{"compound": "Ac2Hf2O7", "space_group": "Fd-3m", "method": "HSE06", "calculated minimum direct band gap [eV]": 5.95}